{"formula": "Ba4Pt2AuZn", "sg": "P-6m2", "case": "+2.4% biaxial strain in the (11-20) plane", "xc": "MS-B86bl", "electronic DOS in a window of about ±0.2 eV centered on the Fermi energy [states/eV per atom]": 0.715}
{"formula": "rhombohedral ordered Sc2Si1.5Ge0.5O7", "sg": "R-3m", "xc": "GGA-PBEsol", "ΔE_f [eV atom⁻¹]": -3.11}
{"formula": "trigonal MgAl2GeO6", "sg": "P-3m1", "case": "-2.4% biaxial strain in the (0001) plane, other dimensions held", "xc": "r2SCANh", "calculated lowest direct bandgap [eV]": 2.129}
{"formula": "monoclinic Ba6Se4S", "sg": "C2/m", "case": "-1% biaxial strain in the (100) plane", "xc": "PET-OMat-S (machine-learned potential)", "E(ε) − E(0) [meV per atom]": 1.255, "half-trace of the in-plane stress tensor (compression negative) [GPa]": -0.515}